Computed values

RbAuF2 [Pa-3]; r2SCAN meta-GGA; enthalpy of formation -1.80 eV atom⁻¹